Simulation summary

## shorted FeCAP made of (001)-oriented Pca21 Hf0.5Zr0.5O2 and Mo(110) electrodes, abrupt single-domain model, ordered alloy of 8 cation layers, bcc Mo coherently strained to the film, cubic fluorite as the polarization reference, full Y substitution of the terminal cations and 1/2 O vacancies per terminal cation at the top interface, polarized upward
TASK on r2SCAN+rVV10 geometries results
remark: not checked against measurements
change in electron barrier height at the top interface relative to the stoichiometric interface: -0.74 eV

## a shorted capacitor of polar (Pca21) Hf0.5Zr0.5O2 (111) between Ru(0001) electrodes, 6 cation planes thick, ordered alloy, hcp Ru strained to fit the film, abrupt single-domain model, polarization counted from cubic fluorite, with Sr in place of all the outermost cations and 1 O removed for each outermost cation at its top interface, polarized toward the top interface
r2SCAN+rVV10 results
remark: not checked against measurements; rough, as the potential in the film isn't linear
change in electron barrier height at the top interface relative to the stoichiometric interface: 0.65 eV

## a shorted capacitor of polar (Pca21) Hf0.5Zr0.5O2 (001) between Ti-ended TiN(111) electrodes, 8 cation planes thick, ordered alloy, rock-salt TiN strained to fit the film, abrupt single-domain model, polarization counted from cubic fluorite, with Zr in place of all the outermost cations at its top interface, polarized away from the top interface
RPBE on r2SCAN+rVV10 geometries results
remark: not checked against measurements; the film became distorted at an interface; the reference film became distorted at an interface
change in electron barrier height at the top interface relative to the stoichiometric interface: 0.06 eV

## shorted FeCAP made of (001)-oriented Pca21 ZrO2 and W(110) electrodes, 8 cation planes thick, bcc W strained to fit the film, abrupt single-domain model, polarization counted from cubic fluorite, with 1/2 O removed for each outermost cation at its top interface, polarized toward the top interface
LDA on r2SCAN+rVV10 geometries results
remark: not checked against measurements
change in electron barrier height at the top interface relative to the stoichiometric interface: -0.53 eV

## shorted FeCAP made of (001)-oriented Pca21 HfO2 and W(110) electrodes, 8 cation planes thick, bcc W strained to fit the film, abrupt single-domain model, polarization counted from cubic fluorite, with 1/2 O added for each outermost cation at its top interface, polarized away from the top interface
RPBE on r2SCAN+rVV10 geometries results
remark: not checked against measurements
change in electron barrier height at the top interface relative to the stoichiometric interface: 0.12 eV

## a shorted capacitor of polar (Pca21) Hf0.5Zr0.5O2 (001) between O-ended IrO2(100) electrodes, 8 cation planes thick, ordered alloy, rutile IrO2 strained to fit the film, abrupt single-domain model, polarization counted from cubic fluorite, with 1/2 O removed and 1/2 F added for each outermost cation at its top interface, polarized away from the top interface
r2SCAN+rVV10 results
remark: not checked against measurements; the reference film became distorted at an interface
change in electron barrier height at the top interface relative to the stoichiometric interface: -0.76 eV

## RuAl/Hf0.5Zr0.5O2/RuAl capacitor (polar Pca2_1 (001) film, (110) electrodes, short-circuited), 8 cation planes thick, ordered alloy, CsCl-type RuAl strained to fit the film, abrupt single-domain model, polarization counted from cubic fluorite, with 1/2 O removed for each outermost cation at its top interface, polarized away from the top interface
PBEsol on r2SCAN+rVV10 geometries results
remark: not checked against measurements
change in electron barrier height at the top interface relative to the stoichiometric interface: -0.20 eV

## short-circuited Ir(111)/Hf0.5Zr0.5O2(111)/Ir(111) capacitor with the film in the ferroelectric Pca2_1 phase, 6 cation planes thick, ordered alloy, fcc Ir strained to fit the film, abrupt single-domain model, polarization counted from cubic fluorite, with 1/2 O removed for each outermost cation at its top interface, polarized away from the top interface
RPBE on r2SCAN+rVV10 geometries results
remark: not checked against measurements
change in electron barrier height at the top interface relative to the stoichiometric interface: -0.14 eV

## a shorted capacitor of polar (Pca21) Hf0.5Zr0.5O2 (001) between Si-ended CoSi2(001) electrodes, 8 cation planes thick, ordered alloy, fluorite-type CoSi2 strained to fit the film, abrupt single-domain model, polarization counted from cubic fluorite, with 1/2 F added for each outermost cation at its top interface, polarized toward the top interface
LDA on r2SCAN+rVV10 geometries results
remark: not checked against measurements; the electrode is strained by up to 5.1%
change in electron barrier height at the top interface relative to the stoichiometric interface: 0.02 eV

## a shorted capacitor of polar (Pca21) HfO2 (111) between Ru(0001) electrodes, 6 cation planes thick, hcp Ru strained to fit the film, abrupt single-domain model, polarization counted from cubic fluorite, with 1 O removed for each outermost cation at its top interface, polarized toward the top interface
TASK on r2SCAN+rVV10 geometries results
remark: not checked against measurements
change in electron barrier height at the top interface relative to the stoichiometric interface: -0.88 eV

## wurtzite Al0.67Sc0.33N(0001) capacitor with short-circuited Mo(110) electrodes, 8 cation planes thick, ordered alloy with zigzag chains of the rarer cation, bcc Mo strained to fit the film, abrupt single-domain model, with 1/3 H added for each outermost cation at its top interface, polarized away from the top interface
r2SCAN+rVV10 results
remark: not checked against measurements
change in electron barrier height at the top interface relative to the stoichiometric interface: 0.03 eV

## shorted FeCAP made of (111)-oriented Pca21 ZrO2 and Ru(0001) electrodes, 6 cation planes thick, hcp Ru strained to fit the film, abrupt single-domain model, polarization counted from cubic fluorite, with 1/2 F added for each outermost cation at its top interface, polarized away from the top interface
LDA on r2SCAN+rVV10 geometries results
remark: not checked against measurements
change in electron barrier height at the top interface relative to the stoichiometric interface: 0.07 eV